Calculated properties

Sr<sub>2</sub>Cu<sub>2</sub>SiGe (Pmm2), neutral Va<sub>Ge</sub>, 24-atom cell by GGA-PBEsol => density of states within about 0.4 eV of the Fermi level 0.486 states/eV per atom
MgHfSi2O7 (C2), Cu substituting for Mg, 1 in 4 by r2SCAN meta-GGA (remark: doubtful: it includes the strain energy of another functional's geometry) => substitution energy 5.27 eV
lithium orthoantimonate (100) surface (I4/mmm), 8.3 Å film by r2SCAN meta-GGA => ionization potential 6.24 eV
2H-tungsten telluride by optB86b-vdW => theoretical smallest direct gap 1.011 eV
germanium(IV) sulfide (10-10) surface (P3<sub>2</sub>21), 11.5 Å film by GGA-PBE => surface energy -0.09 J/m²
alpha-GeTe (R3m), (11-20) surface, 8.3 Å film by revPBE+SOC => electron affinity 3.90 eV [measured: GeTe (R3m): electron affinity 4.2 eV (2e+20 carriers per cm³, from Al-Al2O3-GeTe junction, tunnelling)]
WMoB<sub>4</sub> (11-20) surface (R3m), 7.5 Å film by GGA-PBE => density of states within about 0.2 eV of the Fermi level 0.440 states/eV per atom
LaRu<sub>2</sub>Si<sub>2</sub> (100) surface (I4/mmm), 8.4 Å film by GGA-PBEsol => surface energy 2.18 J/m²